Simulation summary

| formula | system | method | remark | barrier for the same area of wall without the defect [eV] |
|---|---|---|---|---|
| O vacancy at the 180° domain wall on (100) in polar orthorhombic (Pca2₁) Hf0.5Zr0.5O2 | with the tetragonal pattern kept and the polar layers in register, cations ordered in planes that alternate along c, charge +2, defect at (0.25, 0.25, 0.25) of the non-polar parent's cell, 4-fold O site, one defect per 51 Å² of wall, wall moving with oxygen staying in its cation tetrahedron | LDA on r²SCAN+rVV10 geometries | not checked against measurements; depends on the cell's width | 0.293 |